When a Si_{i} center in zinc-blende SiC (3C polytype, charge +1, spin 1/2, about Cs symmetry, nucleus: C with 4 Si at 1.85 to 1.90 Å, 4.25 Å from the atom with the most spin, mean of 2 alike) is calculated with DD-PBE0 on HSE06 geometries (remark: this charge is never the stable one; the state is in doubt), the isotropic ¹³C hyperfine coupling a is 32.9 MHz, the axial ¹³C hyperfine coupling b (A∥ = a + 2b) is 1.92 MHz and the net spin on the atom (in its Voronoi cell) is 0.021 electrons.

When a Cu_{C} center in diamond (C) (charge -1, spin 1, about C2v symmetry, nucleus: C with 4 C at 1.53 to 1.55 Å, 3.93 Å from the atom with the most spin, mean of 2 alike) is calculated with DD-PBE0 on HSE06 geometries, the isotropic ¹³C hyperfine coupling a is 13.3 MHz, the axial ¹³C hyperfine coupling b (A∥ = a + 2b) is 1.88 MHz and the net spin on the atom (in its Voronoi cell) is 0.028 electrons.